{"formula": "Ca3ZrPd4", "sg": "P4/mmm", "case": "(110) surface, 9.6 Å film", "xc": "PBEsol", "remark": "doubtful", "density of states N(E) averaged over approximately EF ± 0.2 eV [states/eV per atom]": 0.551}
{"formula": "La2SbTe3", "sg": "P4/nmm", "case": "P substituting for Te (site 1 of 3), 8.33% P", "xc": "LDA", "density of states N(E) averaged over approximately EF ± 0.4 eV [states/eV per atom]": 0.285}
{"formula": "MgHg2S3", "sg": "No. 36", "case": "(100) slab, 6.1 Å film", "xc": "HSE06", "calculated band-gap energy [eV]": 3.0}
{"formula": "BaNiPtP3", "sg": "No. 14", "xc": "PBEsol", "enthalpy of formation [eV per atom]": -0.8}
{"formula": "Eu2PI", "sg": "No. 166", "case": "(11-20) slab, 4.3 Å film", "xc": "HSE06", "remark": "doubtful: it includes the strain energy of another functional's geometry", "surface energy γ [J m-2]": 0.6}
{"formula": "PtNiCu2Al6", "sg": "No. 156", "case": "neutral missing Cu atom (v_{Cu}) (next to 8 Al and 3 Pt), 30-atom cell", "xc": "PBEsol", "density of states N(E) averaged over approximately EF ± 0.4 eV [states/eV per atom]": 0.216}
{"formula": "PtZn3", "sg": "No. 59", "xc": "PBEsol", "density of states N(E) averaged over approximately EF ± 0.4 eV [states/eV per atom]": 0.272}
{"formula": "Ra2ZnBi2", "sg": "No. 15", "xc": "r²SCAN", "calculated widest band gap in the vicinity of the Fermi level [eV]": 0.666, "calculated gap between the highest occupied and lowest unoccupied levels [eV]": 0.666}
{"formula": "Ta6Mo5Co", "sg": "Immm", "xc": "PBEsol", "mean atomic volume [Å³ per atom]": 16}
{"formula": "AcCN2F", "sg": "No. 11", "case": "(010) slab, 8.2 Å film", "xc": "HSE06", "ionization potential [eV]": 5.5}
{"formula": "ordered Al0.75Ga0.25As0.75Sb0.25", "sg": "No. 8", "xc": "HSE06", "average distance d_avg from Ga to the 4 nearest atoms [Å]": 2.509, "average distance d_avg from Al to the 4 nearest atoms [Å]": 2.513}
{"formula": "Ag3Mn3VSe8", "sg": "R-3m", "case": "neutral V interstitial, 30-atom cell, from the pure elements", "xc": "r²SCAN", "ΔEf [eV]": -1.4}
{"formula": "TaMoRu3Pt3", "sg": "No. 187", "case": "Ag-on-Ru substitution (Ag_{Ru}), 1 in 9", "xc": "r²SCAN", "substitution energy [eV]": 1.2}
{"formula": "Zr2AgZn6", "sg": "No. 191", "xc": "SevenNet-0 (machine-learned potential)", "mean atomic volume [Å³ per atom]": 17}
{"formula": "L12 FePd3", "sg": "Pm-3m", "case": "Rh substituting for Pd, 1 in 24", "xc": "r²SCAN", "remark": "doubtful", "total spin magnetic moment of the cell [μB]": 35.77}
{"formula": "TaRh", "sg": "No. 51", "case": "(001) slab, 9.6 Å film", "xc": "MACE-MPA-0 (machine-learned potential)", "surface energy γ [J m-2]": 2.1}
{"formula": "SnSSe", "sg": "No. 186", "xc": "rev-vdW-DF2", "mean atomic volume [Å³ per atom]": 25}
{"formula": "ScAg2Zn", "sg": "No. 63", "case": "(001) slab, 9.2 Å film", "xc": "LDA", "remark": "doubtful: it includes the strain energy of another functional's geometry", "surface energy γ [J m-2]": 1.6}
{"formula": "ordered Hg0.5Zn0.5S0.5Se0.5", "sg": "No. 17", "case": "(110) slab, 4.1 Å film", "xc": "HSE06", "electron affinity (EA) [eV]": 3.6}
{"formula": "PdSn", "sg": "No. 194", "case": "(11-20) slab, 4.1 Å film", "xc": "EV93", "remark": "doubtful", "density of states N(E) averaged over approximately EF ± 0.2 eV [states/eV per atom]": 0.648}
{"formula": "ordered Ba0.5Ca0.5", "sg": "No. 129", "case": "(100) slab, 7.0 Å film", "xc": "HSE06", "work function [eV]": 2.5}
{"formula": "CuIn4MnSe8", "sg": "No. 160", "xc": "LDA", "density of states N(E) averaged over approximately EF ± 0.4 eV [states/eV per atom]": 0.261, "spin polarization P close to the Fermi level [%]": 13.93, "maximum local spin moment [μB]": 3.728}
{"formula": "AuCu3", "sg": "P63/mmc", "case": "Mn substituting for Cu, 1 in 18", "xc": "PBEsol", "remark": "doubtful", "density of states N(E) averaged over approximately EF ± 0.4 eV [states/eV per atom]": 0.355}
{"formula": "Mg4YPt5", "sg": "No. 123", "case": "neutral Pt on the Mg site (Pt_{Mg}) (10-fold site), 40-atom cell", "xc": "r²SCAN", "density of states N(E) averaged over approximately EF ± 0.4 eV [states/eV per atom]": 0.320}
{"formula": "In4Ga2P5As", "sg": "No. 8", "case": "neutral missing P atom (v_{P}) (site 5 of 5), 36-atom cell, from the pure elements", "xc": "MACE-MPA-0+D3(BJ) (machine-learned potential)", "ΔEf [eV]": 2.2}
{"formula": "TiRu4Al3", "sg": "No. 139", "case": "neutral missing Al atom (v_{Al}) (site 1 of 2), 32-atom cell, from the pure elements", "xc": "HSE06", "remark": "doubtful: it includes the strain energy of another functional's geometry", "ΔEf [eV]": 6.1}
{"formula": "magnesia", "case": "Au-on-Mg substitution (Au_{Mg}), 1 in 16", "xc": "PBEsol+SOC", "total spin magnetic moment of the cell [μB]": 0.987, "maximum local spin moment [μB]": 0.491, "largest magnitude of the atomic orbital moment μL [μB]": 0.310}
{"formula": "La2Au4GaSi3", "sg": "P-4m2", "case": "neutral La vacancy, 30-atom cell", "xc": "optB86b-vdW", "density of states N(E) averaged over approximately EF ± 0.4 eV [states/eV per atom]": 0.420}
{"formula": "W2S3Se", "sg": "P1", "case": "Te substituting for S (site 2 of 3), 1 in 18", "xc": "LDA", "remark": "doubtful: it includes the strain energy of another functional's geometry", "substitution energy [eV]": 1.9}
{"formula": "Ta2Zn3Al3", "sg": "No. 47", "case": "Ga-on-Zn substitution (Ga_{Zn}) (next to 4 Al, 4 Ta and 4 Zn), 1 in 12", "xc": "TM", "density of states N(E) averaged over approximately EF ± 0.4 eV [states/eV per atom]": 0.362}
{"formula": "Ca9In4", "sg": "No. 87", "case": "(101) slab, 14.7 Å film", "xc": "r²SCAN", "work function [eV]": 2.6}
{"formula": "HfNb5C4", "sg": "No. 2", "case": "neutral missing C atom (v_{C}) (next to 2 Hf and 4 Nb), 30-atom cell, from the pure elements", "xc": "r2SCAN-L", "remark": "doubtful: it includes the strain energy of another functional's geometry", "ΔEf [eV]": 1.9}